* Cu1 Ti1 Zn2 in Fm-3m: DFT-r2SCAN magnetization M 0.00 Bohr magnetons per atom
* ordered TlW1.5Mo1.5Te3 in P-6: DFT-r2SCAN magnetization M 0.00 Bohr magnetons per atom
* Br2 O3 Si2 in P-4: DFT-r2SCAN formation energy per atom -2.23 eV per atom
* O8 Pa2 Pb3 in P4/mmm: DFT-r2SCAN formation energy per atom -2.64 eV per atom
* B2 YCd in Pm-3m: DFT-r2SCAN magnetization M 0.00 Bohr magnetons per atom
* K1 Te6 Ti2 Y1 in P-31m: r2SCAN+rVV10 elastic shear modulus 11 GPa, Young's modulus (Y) 28 GPa
* Ca1 F6 Pb2 in I4/mmm: DFT-HSE06 calculated electronic band gap 5.82 eV
* P1 Sc1 Si1 Ti1 in Cmcm: DFT-r2SCAN mass per unit volume 3.74 g/cm3, decomposition energy (negative if stable) 57 meV/atom, cohesive energy E_c 5.38 eV per atom, DOS(E_F) 0.34 per eV per atom